Simulation summary

With r²SCAN+rVV10, we obtain for the reaction Nb-O + NH3 → Nb-NH2 + H-O of one molecule with one Nb-O bond in a-Nb<sub>2</sub>O<sub>5</sub> (for one 1.84 Å Nb–O bond chosen for its low-energy transition state, attacked Nb coordinated by 5 O, leaving O by 2 Nb, Nb–O–Nb angle 132°) (remark: barely checked against measurements; a learned potential made the glass; other bonds change too; probably about 0.2 eV too low, to judge by coupled cluster on molecules; the search is unsure in glasses with a metal) a transition-state energy (relative to the free gas and the empty glass) of -0.27 eV and an activation barrier (from the molecule's lowest state beside the bond) of 1.20 eV. Calculations on a surface O atom (bonded to H and Si, and to Zr of the adsorbate; donating an H bond to O; level with the adsorbate-free surface's top heavy atom) beside intact adsorbed ZrCl4 on α-quartz SiO<sub>2</sub>(10-10) with 7.6 vicinal ≡Si-OH per nm² (θ = 0.76 nm⁻²) with HSE06 ΔSCF on r²SCAN+rVV10 geometries (remark: its lab check passed, but had no case like this) yield a core-level O 1s binding energy (from the vacuum level of the adsorbate-free surface, calibrated to one measured line) of 538.74 eV and a core-level O 1s binding-energy shift (relative to the substrate's own line) of 0.65 eV. Calculations on a Ti-for-Al substitution in ordered In<sub>0.25</sub>Al<sub>0.75</sub>As (space group P-43m, No. 215) (ordered alloy) with r²SCAN yield a Bader charge of the Ti atom (defect charge +1) of 1.58 e, a Bader charge of the Ti atom (defect charge 0) of 1.47 e and a Bader charge of the Ti atom (defect charge -1) of 1.27 e. Calculations on the aqueous cleavage of the Y-O bond of YF2(H2O)-OY(OH)2(H2O) (a cluster model of Y2O3) by H2O2 (keeping its O-O bond) (3 further explicit waters, etchant at 1 mol/L, a path on which the metal first binds the new group) with PBE0-D3(BJ)/SMD//B3LYP-D4 (remark: this method missed its lab check; the change with temperature is unreliable; the metal has fewer neighbors than in many solids, so may react far more easily than its film; the metal may hold too few waters; ωB97M-V's barriers on metals are below measured ones; forms with a further bridge, which can be much lower, were left out) yield a log10 of the Eyring rate per bond in s⁻¹ (80 °C, 1 mol/L of etchant) of 7.2.